DFT results

r²SCAN+rVV10 run on slab model of the cubic ZrO2 (111) surface (Fm-3m, free-standing, 8 cation layers), bare, held to its symmetry (remark: not checked against measurements) finished: E_rel of the parent crystal (reference: bulk monoclinic P21/c) = 138.1 meV per cation
one-shot HSE06 on r²SCAN+rVV10 orbitals and geometries run on Pca2_1 Hf0.5Zr0.5O2 (001) slab in vacuum (6 cation layers), polar axis c, Hf and Zr in alternate planes, with 2 × (F⁻ added on the positive face and O replaced by F on the negative face) per 26 Å² cell, faces named by its polarization as cut (remark: not checked against measurements) finished: E_rel of the parent crystal (reference: bulk monoclinic P21/c) = 66.7 meV per cation
LDA on r²SCAN+rVV10 geometries run on a free-standing (100) film of 8 cation layers cut from tetragonal (P42/nmc) HfO2, indexed on a 3.6 × 3.6 × 5.2 Å cell, in-plane lattice relaxed, with areas as cut, bare (remark: not checked against measurements) finished: E_rel of the parent crystal (reference: bulk monoclinic P21/c) = 114.6 meV per cation